## orthorhombic AlBN₂ (Pmm2, no. 25), at 4.5 GPa
rVV10 results
conduction-band effective mass: 0.48 m_e

## rhombohedral Zr₄HfO₁₀ (R3̄m, no. 166), at 5 GPa
r²SCAN results
conduction-band effective mass: 0.91 m_e

## PbMg3S4 (R3m)
r²SCAN results
conduction-band effective mass: 0.82 m_e

## α-Al₂O₃
GGA-PBE results
conduction-band effective mass: 0.37 m_e

## CaVAsO6 (Cm), +1% biaxial strain in the (001) plane
LDA results
remark: doubtful
conduction-band effective mass: 4.47 m_e

## trigonal SnMg₄SiO₈ (P3m1, no. 156)
revPBE results
conduction-band effective mass: 0.42 m_e

## monoclinic Al₅In₂PAs₆ (Cm, no. 8), shear strain of +5.4% between the [100] and [010] directions
r²SCAN results
conduction-band effective mass: 0.35 m_e

## AlB2P3 (P3m1)
PW91 results
remark: doubtful: the gap is so narrow that the bands may be inverted
conduction-band effective mass: 0.38 m_e

## cubic FeVP (F4̄3m, no. 216)
GGA-PBEsol results
remark: doubtful: the gap is so narrow that the bands may be inverted
conduction-band effective mass: 0.42 m_e

## orthorhombic Ti₂SrCaO₆ (Pmm2, no. 25), (001) plane strained biaxially by -0.5%
r²SCAN results
conduction-band effective mass: 0.65 m_e

## WMo3O12 (Pm)
rVV10 results
conduction-band effective mass: 0.95 m_e

## Na6LiAuS4 (C2/m)
revPBE results
conduction-band effective mass: 0.45 m_e